Calculated properties

formula & symmetry & theory & result \\
\hline
NiSnTe & F$\bar{4}$3m & DFT (PBEsol) & magnetic moment 0.00 μ_B/atom \\
AgMgF$_3$ & R$\bar{3}$c & r2SCAN+rVV10 & volume 11.7 Å^3/atom \\
Ta4BC3 & Cmcm & DFT (PBEsol) & transport spin polarization (negative if minority spins dominate) 0.0 %; range of the plasma energy ħω_p over all directions (highest minus lowest) 3.55 eV \\
TeCl$_6$ & R$\bar{3}$ & r2SCAN+D4 & magnetic moment 0.00 μ_B/atom \\